Computed values

compound & space group & system & method & remark & result \\
\hline
Ag$_3$AsO$_4$ & P$\bar{1}$ & neutral As self-interstitial, 32-atom cell, from the pure elements & DFT (PBEsol) & - & defect formation enthalpy ΔH$_f$ 1.51 eV \\
Ag2TeCl6 & R-3 & sheet, 1 layer & r2SCAN+D3(BJ) & doubtful & hole conductivity effective mass (directional harmonic mean) 2.341 m_e \\